Computed values

crystal  symmetry  case  method  remark  result
monoclinic Li2TaNbO6  #5  [010] axis strained by +1%, remaining dimensions unchanged  DFT (PBE)  -  hole mass (harmonic mean over directions) 1.633 m_e; energy relative to the unstrained cell 0.589 meV/atom; uniaxial stress, positive in tension 1.962 GPa
ZnCdP2S6  -  freestanding sheet, in-plane εxx = εyy = +1%  DFT (PBE)  -  hole mass (harmonic mean over directions) 0.728 m_e; energy relative to the unstrained cell 1.477 meV/atom; mean in-plane stress, positive in tension 0.814 N/m
orthorhombic Ca2OF2  #65  constrained to the Sr2OF2 lattice  r2SCAN meta-GGA  doubtful  hole mass (harmonic mean over directions) 3.401 m_e
ScNbO4  Cmmm  -  SCAN  -  hole mass (harmonic mean over directions) 2.023 m_e
MgSnZn2O4  Cm  +4.5% uniaxial strain along [001], other dimensions held  DFT-LDA  -  hole mass (harmonic mean over directions) 1.462 m_e; energy relative to the unstrained cell 7.619 meV/atom; uniaxial stress, positive in tension 3.533 GPa
Hf2ZrTi2S10  -  freestanding sheet, uniaxial strain of +1% in the sheet plane, transverse to the shortest primitive vector  revPBE  -  hole mass (harmonic mean over directions) 0.213 m_e
SnSiO4  P2  +1.6% biaxial strain in the (010) plane  DFT (PBEsol)  -  hole mass (harmonic mean over directions) 4.918 m_e; energy relative to the unstrained cell 1.906 meV/atom; mean in-plane stress, positive in tension 1.331 GPa
cubic cesium hexabromostannate  #225  constrained to the Cs2SnI6 lattice  DFT (PBEsol)  doubtful  hole mass (harmonic mean over directions) 1.882 m_e; Poisson's ratio (Hill average) 0.287
Al3As2Sb  P3m1  on the lattice of Ga3As2Sb  DFT (PBEsol)  -  hole mass (harmonic mean over directions) 0.231 m_e; shear modulus (Hill average) 34.98 GPa; Young's modulus (Hill average) 89.62 GPa; elastic constant C11 120.8 GPa; elastic constant C12 43.91 GPa
cubic ZrCoP  #216  -  TASK  -  hole mass (harmonic mean over directions) 1.126 m_e
matlockite (PbFCl)  -  (001)-plane biaxial strain: +3%, cell clamped out of plane  DFT (PBE)  -  hole mass (harmonic mean over directions) 1.437 m_e; energy relative to the unstrained cell 11.17 meV/atom; mean in-plane stress, positive in tension 2.946 GPa
monoclinic CdMnSe2  #8  -  revTPSS  doubtful  hole mass (harmonic mean over directions) 1.009 m_e
rhombohedral TlSbO3  #148  constrained to the KSbO3 lattice  r2SCAN meta-GGA  doubtful  hole mass (harmonic mean over directions) 2.270 m_e
Sr2SnZrO6  Amm2  at 4 GPa  DFT (PBE)  doubtful  hole mass (harmonic mean over directions) 1.341 m_e
rhombohedral AlVC2  #160  -  DFT (PBEsol)  -  hole mass (harmonic mean over directions) 1.312 m_e
tetragonal CdZn4Se5  #119  -  DFT-LDA  -  hole mass (harmonic mean over directions) 0.189 m_e